According to r2SCAN, MnRhPdSn in F-43m has a computed E_gap of 0.00 eV.
At the r2SCAN+rVV10 level, ArW2Te4 in P-3m1 shows a computed E_gap of 1.12 eV.
According to HSE06, MgI2 in Pa-3 has a computed E_gap of 2.70 eV.
According to HSE06, Li2TlBi in Fm-3m has a computed E_gap of 0.00 eV.
According to HSE06, NaVF3 in Pnma has a computed E_gap of 3.64 eV.
According to HSE06, ZnBe2Se3 in Cmc2_1 has a computed E_gap of 3.95 eV.
According to HSE06, LuBiV2O8 in I-4m2 has a computed E_gap of 3.87 eV.
At the r2SCANh level, Be4In5Al3S16 in P-1 shows a computed E_gap of 2.74 eV.
At the HSE06 level, AcBiFe2O6 in Cm shows a computed E_gap of 3.42 eV.
According to r2SCAN, BaMn2Ge2 in I4/mmm has a computed E_gap of 0.00 eV.
According to r2SCAN, BaRu2O6 in P-31m has a computed E_gap of 0.91 eV.
According to HSE06, Li3MgTaO5 in P-1 has a computed E_gap of 6.21 eV.